We ran rev-vdW-DF2//r2SCAN+rVV10 on the reaction Sn* + 4 F* + 3 HI(g) → Sn vacancy + SnFI3(g) + 3 HF(g) at a top Sn atom (originally bonded to 6 F) on SnF4(001) (1.65 nm² surface cell) (remark: r2SCAN+rVV10 missed its lab check on which materials etch) and found that its overall reaction energy per atom removed is 1.29 eV. When a Ga atom (with a share of the trapped electrons; neighbours O at 1.88, 1.90 and 2.01 Å; nearest metal Ga at 2.64 Å; 1.57 Å from the defect) at an O vacancy (charge 0; the missing O was bonded to 1 In and 2 Ga; nearest metals Ga at 1.6 Å, Ga at 1.6 Å, In at 2.3 Å, Ga at 3.5 Å and Ga at 3.8 Å) in amorphous oxide with a metal composition of In:Ga:Zn = 2:3:1 is calculated with LAK ΔSCF on r2SCAN geometries (remark: not checked against measurements; a learned potential made the glass), the core-level Ga 2p binding-energy shift (relative to its element's mean in the defect-free film) is 0.12 eV. We ran r2SCAN meta-GGA on an additional C atom in a-Ru70Ta30 (in one cell, at the most stable site, with nearby atoms Ru 2.07, Ru 2.09, Ru 2.14, Ru 2.19, Ta 2.31, Ta 2.35, Ta 2.43 Å away) (remark: a learned potential made the glass) and found that its vibrational frequency of C in the fixed host (lowest of three modes) is 363 cm⁻¹, its vibrational frequency of C in the fixed host (middle of three modes) is 511 cm⁻¹ and its vibrational frequency of C in the fixed host (highest of three modes) is 603 cm⁻¹. We ran ωB97M-V/SMD//B3LYP-D4 on the third intermediate in the aqueous cleavage of the Si-N bond of SiF3-NHSiH3 (a cluster model of silicon nitride) by HF2⁻ (4 further explicit waters, etchant at 1 mol/L, associative path; at this point: adduct) and found that its Si-N Wiberg bond order (bond to the leaving group) is 0.43, its intrinsic atomic orbital charge on the central Si is 1.98 e, its intrinsic atomic orbital charge on the leaving N is -0.95 e and its Si-O Wiberg bond order (new bond) is 0.45. We ran PBEsol ΔSCF on r2SCAN+rVV10 geometries on a C atom (in C4H9S; bonded to 2 H and 2 C; 2.5 Å above the adsorbate-free surface's top heavy atom) of reacted BuSH (split into C4H9S (on Zr) and H (on O)) on bare monoclinic ZrO2(-111) (coverage 0.75 per nm²) (remark: its lab check passed, but had no case like this; other products may be lower) and found that its core-level C 1s binding energy (from the vacuum level of the adsorbate-free surface, calibrated to one measured line) is 289.86 eV. We ran HSE06 hybrid DFT on Ge at the Y position (Ge_Y) in cubic yttria (Ia-3, cubic) (charge 0, spin 1/2, on the Y site with 6 O at a mean 2.28 Å, about C3 symmetry, nucleus: O with 3 Y at 2.17 to 2.23 Å, 2.62 Å from the atom with the most spin, mean of 3 alike) (remark: this charge is never the stable one) and found that its isotropic ¹⁷O hyperfine coupling a is -38.3 MHz, its axial ¹⁷O hyperfine coupling b (A∥ = a + 2b) is -8.50 MHz, its quadrupole coupling eQVzz/h of ¹⁷O is -1.83 MHz, its field-gradient asymmetry η is 0.11, its net spin on the atom (in its Voronoi cell) is 0.066 electrons and its net s spin on the atom (in its PAW sphere) is 0.005 electrons. When a free-standing [001] NW (diameter 0.93 nm) of zirconium disilicide (ZrSi2) (Cmcm, orthorhombic) (Zr5Si10 per period, 15 atoms in total) is calculated with RPBE on rescaled r2SCAN geometries (remark: this method missed its lab check on elements' work functions; partly reconstructed from the ideal cut), the work function is 3.89 eV. We ran PBEsol on rescaled r2SCAN geometries on Ar bound to the O vacancy in iridium dioxide (IrO2) (P4_2/mnm, tetragonal) (remark: not checked against measurements) and found that its log10 of the vacancies per host atom needed to trap half of the Ar (100 °C) is -50.2, its log10 of the vacancies per host atom needed to trap half of the Ar (400 °C) is -28.2 and its log10 of the vacancies per host atom needed to trap half of the Ar (800 °C) is -18.0. When S trapped at a vacancy in Ru (P63/mmc) is calculated with PBEsol on rescaled r2SCAN geometries (remark: not checked against measurements; the small cell strains the interstitial, raising its energy), the log10 of the vacancies per host atom needed to trap half of the S (100 °C) is -73.9, the log10 of the vacancies per host atom needed to trap half of the S (400 °C) is -41.9 and the log10 of the vacancies per host atom needed to trap half of the S (800 °C) is -27.0. When I/RhAl(110) (Al/Rh termination, O precoverage 8.9 nm⁻²) (surface cell area 1.01 nm²) is calculated with RPBE//rev-vdW-DF2 (remark: the same calculation in rev-vdW-DF2 missed its lab check on clean surfaces; the surface itself rearranges; may include a further rebuilding of the surface), the adsorption energy (negative if bound) is -1.69 eV and the change in adsorption energy from the clean surface (positive if weaker) is 0.85 eV. We ran PBEsol on HSE06 geometries on the Ge-Ca pair (Ge_Al–Ca_Al) in sapphire (aluminum oxide) (charge +2, spin 1, about C1 symmetry, nucleus: Ge with 6 O at 1.87 to 1.93 Å, part of the defect, 5.3 Å from the atom with the most spin) and found that its quadrupole coupling eQVzz/h of ⁷³Ge is -3.50 MHz and its net spin on the atom (in its Voronoi cell) is 0.000 electrons. We ran HISS on Ga interstitial near the amorphous Al2O3/amorphous InGaZn4O7 interface (4.7 Å into the amorphous Al2O3 from interface 1, bonded to 5 O at charge +3, bonded to 1 Al + 2 O at charge +1) (remark: one site in one model; a metastable level in HSE06; not converged with the cell's size; the same calculation in HSE06 missed its lab check) and found that its transition level above valence band of amorphous InGaZn4O7 (+2/+1) is 2.75 eV. When the reaction Co(cyclo[C(CHCH3)CHCHCHCH])(EtCp)* → Co(EtCp)* + cyclo[C(CHCH3)CHCHCHCH]* on Si-terminated CoSi2(111) precovered with 16.1 Si per nm² (1.49 nm² cell) is calculated with RPBE//rev-vdW-DF2 (remark: DFT didn't follow the whole path), the activation barrier from the adsorbed reactant is 1.78 eV and the reverse activation barrier from the separately adsorbed products is 2.70 eV. We ran PBE0-D3(BJ) on r2SCAN+rVV10 geometries on the reaction B-O + CH3OH → B-OCH3 + H-O of one molecule with one B-O bond in B- and P-doped silica glass with B:P:Si = 3:2:14 (simulated as Si28B6P4O75) (attack on the B of one BO3 unit, at a 1.35 Å bond selected for a low-lying product, leaving O shared by 1 B and 1 Si at an angle of 155°) (remark: the same calculation in r2SCAN+rVV10 missed its lab check on reaction energies; the glass is a bond-switching model; other bonds change too) and found that its reaction energy (from the free gas and the empty glass, negative if favourable) is -0.90 eV. We ran HSE06 hybrid DFT on the Si-Be pair (Si_Ga–Be_Ga) in β-gallium(III) oxide (C2/m, monoclinic) (charge +1, spin 1/2, on the Ga site with 4 O at a mean 1.84 Å and the Ga site with 4 O at a mean 1.84 Å, about Cs symmetry, nucleus: Ga with 4 O at 1.83 to 1.89 Å, 4.37 Å from the atom with the most spin) and found that its quadrupole coupling eQVzz/h of ⁶⁹Ga is 20.1 MHz, its field-gradient asymmetry η is 0.51 and its net spin on the atom (in its Voronoi cell) is 0.000 electrons. When the reaction Ni(CH2CHCH2)2* → Ni(CH2CHCH2)* + CH2CHCH2* on Al-terminated NiAl(100) is calculated with rev-vdW-DF2 (remark: this method puts whole depositions too far uphill), the reaction energy (each species adsorbed separately) is -1.14 eV. When Mn at the La position (Mn_La) in A-type lanthana (charge +1, spin 3/2, about Cs symmetry, nucleus: Mn with 4 O at 1.76 to 1.83 Å, part of the defect and with the most spin) is calculated with DD-PBE0 on HSE06 geometries (remark: this charge is never the stable one), the net spin on the atom (in its Voronoi cell) is 2.778 electrons. We ran DD-PBE0 on HSE06 geometries on the Mg-F pair (Mg_Ga–F_N) in gallium(III) nitride (GaN) (charge 0, spin 1/2, about C1 symmetry, nucleus: Mg with 1 F at 1.99 Å and 3 N at 2.01 to 2.02 Å, part of the defect, 3.32 Å from the atom with the most spin) (remark: this charge is never the stable one; the isotropic part lacks core polarization) and found that its isotropic ²⁵Mg hyperfine coupling a is -1.90 MHz and its axial ²⁵Mg hyperfine coupling b (A∥ = a + 2b) is -0.55 MHz. We ran rev-vdW-DF2//r2SCAN+rVV10 on the etch step (*N)2(*NH)SiF + HCl(g) → (*N)(*NH)SiClF + *NH (HCl breaking the Si-N back bond (to *N)) on amorphous Si3N4 with 4.3 × 10¹⁴ F/cm² and 4.3 × 10¹⁴ NH/cm² (at the Si atom initially bonded to one F (1.59 Å) and three N (1.69, 1.80, 1.84 Å), 1.80 Å bond cleaved, 1.16 nm² surface cell) (remark: not checked against measurements; a ligand bridges two atoms, which the equation doesn't show; its edge-sharing tetrahedra may be unusually reactive; one patch of a glass that a learned potential made; one site of one small amorphous model; the surface is metastable, as it has a lower form) and found that its reaction energy (from the separated reactants to the product) is 0.35 eV. When Ge(110), with one H on each top Ge atom, after adsorbing 8.8 O per nm² (1.36 nm² cell) is calculated with r2SCAN+rVV10, the mean Bader charge before the modification (surface Ge bonded to 1 O of the added atoms) is 0.31 e, the mean Bader charge after the modification (surface Ge bonded to 1 O of the added atoms) is 0.63 e, the mean length of the intact back bonds to Ge before the modification (surface Ge bonded to 1 O of the added atoms) is 2.433 Å and the mean length of the intact back bonds to Ge after the modification (surface Ge bonded to 1 O of the added atoms) is 2.458 Å. We ran ωB97M-V//r2SCAN+rVV10 on the reaction O-SnMe3* + H2O → O-SnMe2(OH)* + CH4 (co-reactant's ligand exchange; following O-H* + SnMe4 → O-SnMe3* + CH4; the grafted Sn is bonded to one O of the surface) on hydroxylated cubic bixbyite In2O3(111) with 3.4 bridging OH groups per nm² (1.78 nm² surface cell) (remark: not checked against measurements) and found that its adsorption energy before reaction (negative if bound) is -1.01 eV, its reaction energy (from the separated reactants to the separated products) is -0.66 eV, its reaction energy (from the separated reactants to the separated products, at the best site found) is -0.99 eV, its reaction energy (from the separated reactants to the adsorbed products, before desorption) is -0.98 eV and its desorption energy of the gaseous product is 0.32 eV. When the recoil ejection of H from the surface of α-cristobalite SiO2(101) with 4.9 single silanols per nm², then modified (added HCl: 3.7 per nm²) (kick along the outward normal to the H atom and not to its ligands, which has 1 H-Cl bond to the surface or its ligands and lies 0.40 Å below the highest atom, 1.63 nm² cell at 0 K) is calculated with r2SCAN meta-GGA (remark: on a coarse k-mesh that may miss the band edges), the calculated band gap of the slab (before the kick) is 5.50 eV. We ran DD-PBE0 on HSE06 geometries on the Sc-Al pair (Sc_Hf–Al_Hf) in hafnia (HfO2) (Pca2_1, orthorhombic) (charge -1, spin 1/2, about C1 symmetry, nucleus: Hf with 7 O at 2.05 to 2.25 Å, 3.61 Å from the atom with the most spin) (remark: this charge is never the stable one; the electron may be partly the host's own) and found that its net spin on the atom (in its Voronoi cell) is -0.001 electrons. When a single Ni adatom on Mo(110) under 1.5% of biaxial tension is calculated with DFT (PBEsol) (remark: the same calculation in r2SCAN+rVV10 missed its lab check on metal adatoms), the adsorption energy from the free atom (negative if bound) is -5.224 eV. When Mo at the Ge position (Mo_Ge) in argutite (germania) (charge 0, spin 1, about D2h symmetry, nucleus: Ge with 6 O at 1.88 to 1.90 Å, 3.45 Å from the atom with the most spin, mean of 4 alike) is calculated with DD-PBE0 on HSE06 geometries, the quadrupole coupling eQVzz/h of ⁷³Ge is 14.0 MHz and the net spin on the atom (in its Voronoi cell) is 0.004 electrons. When the vacancy-Te pair (Va_As–Te_As) in gallium(III) arsenide (GaAs) (total spin moment of 0 μB in the +2 charge state and 1 μB in the +1 charge state) is calculated with r2SCAN + one-dimensional multiphonon theory with HSE06 coupling (remark: one charge is never the lowest (negative U); one vibration describes it poorly; such values missed their lab check badly, and real capture can be far faster), the direct multiphonon capture cross-section at 300 K (hole capture at charge +1) is 3.3e-15 cm². We ran r2SCAN meta-GGA on an O atom (bonded to 2 In and 2 Zn; 3.20 Å from the defect) at two interstitial H from a split H2 (charge 0; as one H on metal and a hydroxyl; the metals nearest to either H are Zn at 1.8 Å, In at 2.0 Å, Zn at 2.5 Å, In at 2.6 Å and In at 2.6 Å) in indium zinc oxide (amorphous, 2 In per 1 Zn) (remark: such values missed their lab check; a learned potential made the glass) and found that its quadrupole coupling C_Q of ¹⁷O is 1.89 MHz and its field-gradient asymmetry η is 0.35. We ran HSE06 ΔSCF on r2SCAN geometries on an In atom (with a share of the trapped electrons; neighbours O at 2.01, 2.15, 2.17 and 2.36 Å; nearest metal Ga at 2.63 Å; 1.63 Å from the defect) at an O vacancy with one H 4.0 Å away (charge -1; as H on metal; the missing O was bonded to 2 In and 2 Zn; the metals nearest to the vacant site are Ga at 1.6 Å, In at 1.6 Å, Zn at 2.1 Å, Ga at 3.2 Å and Zn at 3.4 Å) in amorphous In-Ga-Zn oxide (In:Ga:Zn = 3:1:1) (remark: not checked against measurements; a learned potential made the glass; it may ionize in a larger cell; metals trap two of the electrons, and in HSE06 such forms are almost never as stable as charge +1; without the cell's charged background, about 0.2 eV higher per unit of positive charge) and found that its core-level In 3d binding-energy shift (relative to its element's mean in the defect-free film) is -0.86 eV. When gaseous Cr(C6H6)(CO)2 (name: (benzene)dicarbonylchromium) is calculated with PBE0-D3(BJ)//ωB97X-D3(BJ) (remark: not checked against measurements), the anion vertical detachment energy is 1.26 eV. We ran G0W0@ωB97X-D3(BJ)//ωB97X-D3(BJ) on gaseous SiH2(vinyl) (name: dihydrido(vinyl)silicon) (remark: not checked against measurements) and found that its binding energy of occupied level 7 (counted from the highest, with levels of like energy grouped) is 15.8 eV, its binding energy of occupied level 8 (counted from the highest, with levels of like energy grouped) is 17.1 eV, its binding energy of occupied level 9 (counted from the highest, with levels of like energy grouped) is 17.5 eV, its binding energy of occupied level 10 (counted from the highest, with levels of like energy grouped) is 19.6 eV and its binding energy of occupied level 11 (counted from the highest, with levels of like energy grouped) is 24.5 eV. When Mn on In's site at the P core of the 90° Shockley partial in InP (F-43m) (Burgers vector 1/6⟨112⟩, line along ⟨110⟩, glide plane (111), core structure: glide set, with the double-period reconstruction, one defect per 16.7 Å of line) is calculated with r2SCAN meta-GGA, the distance from Mn to its nearest atom (at the core, charge -1) is 2.47 Å, the Löwdin charge of Mn (at the core, charge -1) is 1.09 e, the Hirshfeld moment of Mn (at the core, charge -1) is 4.41 μB, the distance of its best site from the core's centre (charge -1) is 1.1 Å and the excess Voronoi volume of its best site in the clean core (charge -1) is 4.4 %. We ran rev-vdW-DF2 with HSE06 band edges on a Pt interstitial (Pt_i) in boron nitride (BN) (F-43m, cubic) (Δμi = 0 for all elements, relative to the elemental phases) (remark: a lower state may be missing; the guest may have taken a host atom's site; not converged with the cell's size; not checked against measurements) and found that its formation energy with Fermi level in mid gap is 19.04 eV and its most stable charge with Fermi level in mid gap is 0.00 e.